According to PBE0-D3(BJ), gaseous CH3C(CH2)NC(CH3)NC(CH3)CH3 has a μ of 3.20 D, an E_HOMO of -6.13 eV, a computed HOMO-LUMO gap of 5.71 eV, a vibrational zero-point energy of 543.3 kJ mol⁻¹ and an entropy S°(T) at T = 298 K of 452 J/(mol K).
At the PBE0-D3(BJ) level, gaseous SnH3(SiMe3) shows an electric dipole moment of 1.92 D, an E_HOMO of -7.20 eV, a computed HOMO–LUMO gap of 6.84 eV, a zero-point correction of 343.9 kJ mol⁻¹, an entropy at 298 K and standard pressure of 415 J/(mol K) and a harmonic frequency of the strongest IR band of 1907 1/cm.
At the ωB97M-V without VV10//ωB97X-D3(BJ) level, gaseous Zr(MeCp)2Me(OMe) (name: methoxo(methyl)bis(methylcyclopentadienyl)zirconium) shows an electric dipole moment of 1.77 D.
According to PBE0-D3(BJ), gaseous AuMe3(NMe3) has an electric dipole moment of 4.18 D, an E_HOMO of -6.06 eV, a computed HOMO–LUMO gap of 5.66 eV, a zero-point correction of 613.2 kJ mol⁻¹, an entropy at 298 K and standard pressure of 483 J/(mol K) and a harmonic frequency of the strongest IR band of 3023 1/cm.
According to scalar-relativistic r²SCAN, a single gas-phase pair of neutral Ar and Xe atoms (lowest electronic state located, positive if the negative end points away from Xe) has a μ at 0.25 Å separation of 2.17 D, a μ at 0.3 Å separation of 1.00 D, a μ at 0.35 Å separation of -4.32 D, a μ at 0.4 Å separation of -4.58 D, a μ at 0.45 Å separation of -4.87 D and a μ at 0.5 Å separation of -4.37 D.
At the PBE0-D3(BJ) level, gaseous SnH3(iPr) shows an electric dipole moment of 1.02 D, an E_HOMO of -7.46 eV, a computed HOMO–LUMO gap of 7.19 eV, a zero-point correction of 296.5 kJ mol⁻¹, an entropy at 298 K and standard pressure of 353 J/(mol K) and a harmonic frequency of the strongest IR band of 1921 1/cm.
At the PBE0-D3(BJ) level, gaseous MgCp(NH2) shows an electric dipole moment of 0.60 D, an E_HOMO of -5.94 eV, a computed HOMO–LUMO gap of 5.38 eV, a zero-point correction of 282.3 kJ mol⁻¹, an entropy at 298 K and standard pressure of 371 J/(mol K) and a harmonic frequency of the strongest IR band of 806 1/cm.
According to ωB97M-V without VV10//ωB97X-D3(BJ), gaseous CHBr (name: bromomethylene) (remark: a ground state's spin is unsure) has an electric dipole moment of 1.56 D and a mean static electronic polarizability ⟨α⟩ of 5.41 Å3.
According to PBE0-D3(BJ), gaseous MgCp(NHtBu) has an electric dipole moment of 0.52 D, an E_HOMO of -5.50 eV, a computed HOMO–LUMO gap of 5.05 eV, a zero-point correction of 579.5 kJ mol⁻¹, an entropy at 298 K and standard pressure of 464 J/(mol K) and a harmonic frequency of the strongest IR band of 805 1/cm.
At the ωB97M-V without VV10//ωB97X-D3(BJ) level, gaseous IrCp(CO)(PMe3) (name: carbonyl(cyclopentadienyl)(trimethylphosphine)iridium) shows an electric dipole moment of 3.84 D.
At the ωB97M-V without VV10//ωB97X-D3(BJ) level, gaseous GaMe(OMe)2 (name: dimethoxo(methyl)gallium) shows an electric dipole moment of 1.94 D.
According to scalar-relativistic r²SCAN, an isolated pair of neutral Ni and Zn atoms (lowest electronic state found, positive if the Zn end is positive) has a μ at 0.25 Å separation of -1.91 D, a μ at 0.3 Å separation of -0.43 D, a μ at 0.35 Å separation of 0.57 D, a μ at 0.4 Å separation of -0.22 D, a μ at 0.45 Å separation of -0.23 D and a μ at 0.5 Å separation of -0.18 D.
At the PBE0-D3(BJ) level, gaseous TeMeI shows an electric dipole moment of 1.97 D, an E_HOMO of -6.08 eV, a computed HOMO–LUMO gap of 3.58 eV, a zero-point correction of 97.5 kJ mol⁻¹, an entropy at 298 K and standard pressure of 333 J/(mol K) and a harmonic frequency of the strongest IR band of 838 1/cm.
At the scalar-relativistic r²SCAN level, a single gas-phase pair of neutral P and Ge atoms (lowest electronic state located, positive if the negative end points away from Ge) shows a μ at 1.1 Å separation of 0.02 D, a μ at 1.2 Å separation of 0.13 D, a μ at 1.3 Å separation of 0.31 D, a μ at 1.4 Å separation of 0.51 D, a μ at 1.5 Å separation of 0.69 D and a μ at 1.6 Å separation of 0.85 D.
According to scalar-relativistic r²SCAN, a single gas-phase pair of neutral La and W atoms (lowest electronic state located, positive if the negative end points away from W) has a μ at 0.9 Å separation of 0.94 D, a μ at 1 Å separation of -0.17 D, a μ at 1.1 Å separation of -1.61 D, a μ at 1.2 Å separation of -1.88 D, a μ at 1.3 Å separation of -1.51 D and a μ at 1.4 Å separation of -1.45 D.
At the ωB97X-D3(BJ) level, gaseous MoH(OSi(OSiH3)3)(CO)5 shows an electric dipole moment of 2.55 D.
At the rev-vdW-DF2 level, gaseous In2(C10H22N2O2)(Me)4 (C10H22N2O2 has SMILES CC(C)(C)N([O-])CCN([O-])C(C)(C)C) (from the crystal with space group C2/c, 2 formula units per primitive cell, hypothetical packing copied from the Ga analogue) shows an electric dipole moment of 3.61 D, a mean In–O bond distance of 2.149 Å, a mean In–C bond distance of 2.173 Å and a mean In–N bond distance of 2.348 Å.
According to scalar-relativistic r²SCAN, an isolated pair of neutral Ni and Nb atoms (lowest electronic state found, positive if the Nb end is positive) has a μ at 2 Å separation of 1.83 D.
At the scalar-relativistic r²SCAN level, a single gas-phase pair of neutral Be and Y atoms (lowest electronic state located, positive if the negative end points away from Y) shows a μ at 0.35 Å separation of -0.22 D, a μ at 0.4 Å separation of -0.26 D, a μ at 0.45 Å separation of -0.19 D, a μ at 0.5 Å separation of -0.09 D, a μ at 0.6 Å separation of 0.11 D and a μ at 0.7 Å separation of 0.49 D.
According to scalar-relativistic r²SCAN, an isolated pair of neutral Ca and Sn atoms (lowest electronic state found, positive if the Sn end is positive) has a μ at 2 Å separation of -3.69 D, a μ at 2.2 Å separation of -5.24 D, a μ at 2.4 Å separation of -2.91 D and a μ at 2.6 Å separation of -3.45 D.
According to ωB97M-V without VV10//ωB97X-D3(BJ), gaseous HfCl(OH)2 (name: chlorodihydroxohafnium) has an electric dipole moment of 3.25 D.
At the ωB97M-V without VV10//ωB97X-D3(BJ) level, gaseous LaCl3(NCMe) (name: (acetonitrile)trichlorolanthanum) shows an electric dipole moment of 10.45 D.
At the ωB97M-V without VV10//ωB97X-D3(BJ) level, gaseous SiCl2(SMe) (name: dichloro(methanethiolato)silicon) shows an electric dipole moment of 2.28 D.
According to ωB97M-V without VV10//ωB97X-D3(BJ), gaseous ZrF4(SMe2) (name: (dimethyl sulfide)tetrafluorozirconium) has an electric dipole moment of 5.01 D.
According to ωB97M-V without VV10//ωB97X-D3(BJ), gaseous SnF(OH)3 (name: fluorotrihydroxotin) has an electric dipole moment of 1.38 D.
At the scalar-relativistic r²SCAN level, a single gas-phase pair of neutral Ag and Tl atoms (lowest electronic state located, positive if the negative end points away from Tl) shows a μ at 0.9 Å separation of 1.30 D, a μ at 1 Å separation of -1.05 D, a μ at 1.1 Å separation of 1.67 D, a μ at 1.2 Å separation of 1.32 D, a μ at 1.3 Å separation of 0.11 D and a μ at 1.4 Å separation of 0.63 D.
According to ωB97M-V without VV10//ωB97X-D3(BJ), gaseous IrOI (name: iodooxoiridium) (remark: a ground state's spin is unsure; spin-contaminated) has an electric dipole moment of 1.47 D.
At the PBE0-D3(BJ) level, gaseous MoO2Cl2(CO) shows an electric dipole moment of 1.76 D, an E_HOMO of -9.82 eV, a computed HOMO–LUMO gap of 6.26 eV, a zero-point correction of 41.0 kJ mol⁻¹, an entropy at 298 K and standard pressure of 423 J/(mol K) and a harmonic frequency of the strongest IR band of 1031 1/cm.
At the PBE0-D3(BJ) level, gaseous TaH (remark: spin-orbit coupling is treated only roughly; a ground state's spin is unsure) shows an electric dipole moment of 1.57 D, an E_HOMO of -5.21 eV, a computed HOMO–LUMO gap of 2.89 eV, a zero-point correction of 11.1 kJ mol⁻¹, an entropy at 298 K and standard pressure of 218 J/(mol K) and a harmonic frequency of the strongest IR band of 1857 1/cm.
According to PBE0-D3(BJ), gaseous PMe2(NMe2) has an electric dipole moment of 1.39 D, an E_HOMO of -6.29 eV, a computed HOMO–LUMO gap of 6.07 eV, a zero-point correction of 414.6 kJ mol⁻¹, an entropy at 298 K and standard pressure of 385 J/(mol K) and a harmonic frequency of the strongest IR band of 2973 1/cm.
According to scalar-relativistic r²SCAN, a single gas-phase pair of neutral P and Tc atoms (lowest electronic state located, positive if the negative end points away from Tc) has a μ at 0.2 Å separation of -0.07 D, a μ at 0.25 Å separation of -1.31 D, a μ at 0.3 Å separation of -2.31 D, a μ at 0.35 Å separation of -0.52 D, a μ at 0.4 Å separation of -2.64 D and a μ at 0.45 Å separation of -2.56 D.
According to scalar-relativistic r²SCAN, a single gas-phase pair of neutral F and Kr atoms (lowest electronic state located, positive if the negative end points away from Kr) has a μ at 1 Å separation of 0.02 D, a μ at 1.1 Å separation of -0.18 D, a μ at 1.2 Å separation of -0.44 D, a μ at 1.3 Å separation of -0.62 D, a μ at 1.4 Å separation of -0.31 D and a μ at 1.5 Å separation of 0.31 D.